Simulation summary

Calculations on Pb3SnFe2 [Fmm2, no. 42] with GGA-PBEsol yield a volume of 20.6 A^3/atom.
With r2SCAN+SOC, we obtain for a neutral Ba vacancy in TiBaH4 [R-3m, no. 166] (42-site supercell) (remark: doubtful: the cells may differ in a second way, such as a distortion that only some of them made, so their differences needn't come from the stated change) a density of states N(E) averaged over approximately EF ± 0.4 eV of 0.100 states/eV per atom.